Simulation summary

Pt₂CoNi₂Al₅ in C2/m, ε_[010] = +0.8%, uniaxial by PET-OMat-S (machine-learned potential) → energy relative to the unstrained structure 0.372 meV/atom, stress along the uniaxial loading direction (positive for tension) 1.094 GPa